At the r²SCAN level, Ti diffusion along the (11-24)[1-100] symmetric tilt grain boundary in hcp Ru (remark: this method missed its lab check) shows an energy of the substitutional Ti above the most stable state of Ti there of 0.00 eV, an energy of the pair of substitutional Ti and a vacancy on Ru sites above the most stable state of Ti there of 0.71 eV and an energy of the Ti interstitial or interstitialcy above the most stable state of Ti there of 1.13 eV.
At the GGA-PBEsol level, Ti diffusion along the Σ9 (221)[1-10] symmetric tilt grain boundary in fcc Rh (remark: the same calculation in r2SCAN missed its lab check) shows an energy of the substitutional Ti above the most stable state of Ti there of 0.00 eV, an energy of the pair of substitutional Ti and a vacancy on Rh sites above the most stable state of Ti there of 1.36 eV and an energy of the Ti interstitial or interstitialcy above the most stable state of Ti there of 1.92 eV.
At the RPBE level, Ti diffusion along the Σ5 (001) twist grain boundary in bcc Mo (remark: the same calculation in r2SCAN missed its lab check) shows an energy of the substitutional Ti above the most stable state of Ti there of 0.00 eV, an energy of the pair of substitutional Ti and a vacancy on Mo sites above the most stable state of Ti there of 1.25 eV and an energy of the Ti interstitial or interstitialcy above the most stable state of Ti there of 1.84 eV.